[r2SCAN] additional O atom in a-Ru37Ta37N26, in one cell, at the highest saddle of the easiest endless path, with nearby atoms Ta 1.97, Ta 1.97, Ru 2.18 Å away (remark: a learned potential made the glass): imaginary vibrational frequency of O in the fixed host (lowest of three modes) = 190 cm⁻¹, rigid-host ν_vib(O) for the middle of the three modes = 388 1/cm, highest of the three O vibrational frequencies with host atoms fixed = 694 1/cm